Calculated properties

Compound & Space group & Case & Theory & Remark & Surface energy per unit area [J/m2] \\
\hline
Ta2NbN3 & Amm2 & (010) surface, 8.8 Å film & DFT-PBEsol & - & 3.4 \\
hafnium tantalum carbide HfTaC$_{2}$ & R-3m, rhombohedral & (11-20) slab, 9.5 Å thin film & DFT (LDA) & - & 4.0 \\
ordered Sc$_{0.8}$In$_{0.2}$N(100) slab & C2/m, monoclinic & 9.2 Å thin film & DFT-PBEsol & - & 3.3 \\
Cu$_{3}$Sn intermetallic & P6$_{3}$/mmc, hexagonal & (0001) slab, 4.3 Å thin film & DFT-PBEsol & - & 1.1 \\
LiRhAl$_{2}$ intermetallic & Fm-3m, cubic & (110) slab, 10.6 Å thin film & DFT-PBE & doubtful: it includes the strain energy of another functional's geometry & 1.3 \\
thorium cobalt silicide ThCoSi$_{3}$ & I4mm, tetragonal & (100) slab, 12.4 Å thin film & SevenNet-l3i5 (machine-learned potential) & - & 1.2 \\
NiCu$_{5}$ intermetallic & P2/m, monoclinic & (001) slab, 12.5 Å thin film & DFT-PBEsol & doubtful: it includes the strain energy of another functional's geometry & 1.7 \\
InGa$_{2}$P$_{2}$Sb(11-20) slab & P3m1, trigonal & 8.1 Å thin film & revPBE & doubtful: it includes the strain energy of another functional's geometry & 0.2 \\
ordered Cs$_{0.5}$Rb$_{0.5}$O(100) slab & Imm2, orthorhombic & 6.3 Å thin film & SevenNet-0 (machine-learned potential) & - & 0.3 \\
AgZn$_{3}$ intermetallic & P-6m2, hexagonal & (11-20) slab, 8.6 Å thin film & DFT-PBE & - & 0.8 \\
SnGeO4 & Pmn21 & (100) surface, 6.2 Å film & PBEsol+D3(BJ) & doubtful: it includes the strain energy of another functional's geometry & 1.8 \\
cesium tin iodide Cs$_{2}$SnI$_{6}$ & Fm-3m, cubic & (111) slab, 20.0 Å thin film & DFT (r2SCAN) & doubtful: it includes the strain energy of another functional's geometry & 0.1 \\